{"compound": "SiO2/Si(110)", "system": "Si atom (bonded to 4 Si at 2.35 to 2.36 Å; 3.0 Å from the defect's centre; 6.5 Å into the Si from the interface) at interstitial H (charge +1; 7.6 Å into the Si from the interface) in a stack", "method": "HSE06", "remark": "one small model of the interface", "net charge on Si from ground-state IAO population analysis [e]": 0.00}